Within DFT (r2SCAN), orthorhombic Sr4SiSe2 (space group Pnma) is found to have a ΔHf of -1.4 eV per atom.

Within DFT (r2SCAN), orthorhombic InZn3Si (space group Amm2) is found to have a ΔHf of 0.0 eV per atom.

Within r²SCAN+rVV10, monoclinic CuAg2PO4 (space group P21/c) is found to have a ΔHf of -1.3 eV per atom.

Within r²SCAN+rVV10, hexagonal BiAgCu (space group P63/mmc) is found to have a ΔHf of 0.3 eV per atom.

monoclinic VCdCaO3Te (space group P21) was studied in DFT (r2SCAN), where its ΔHf equals -2.2 eV per atom.

rhombohedral Rh2SbTe6 (space group R-3) was studied in r²SCAN+rVV10, where its ΔHf equals -0.3 eV per atom.

orthorhombic Ni2CaP4 (space group Fddd) was studied in DFT (r2SCAN), where its ΔHf equals -0.7 eV per atom.

Within r²SCAN+U+rVV10, monoclinic TiPbO2 (space group C2/m) is found to have a ΔHf of -2.4 eV per atom.

monoclinic Mn4O8H3 (space group Cm) was studied in r²SCAN+U, where its ΔHf equals -1.7 eV per atom.

Within DFT (r2SCAN), orthorhombic InBH4 (space group Cmcm) is found to have a ΔHf of 0.0 eV per atom.

Within DFT (r2SCAN), FeCoAg2 (space group P4/mmm) is found to have a ΔHf of 0.2 eV per atom.

triclinic RhCuO3 (space group P-1) was studied in r²SCAN+U+rVV10, where its ΔHf equals -0.8 eV per atom.

triclinic NbScO3 (space group P1) was studied in DFT (r2SCAN), where its ΔHf equals -3.2 eV per atom.

Within r²SCAN+rVV10, Si2CO2 (space group I41/amd) is found to have a ΔHf of -1.7 eV per atom.

Within DFT (r2SCAN), orthorhombic BeLi4SiO2N2 (space group Pmmn) is found to have a ΔHf of -1.7 eV per atom.

triclinic Au5BO4 (space group P-1) was studied in DFT (r2SCAN), where its ΔHf equals -0.6 eV per atom.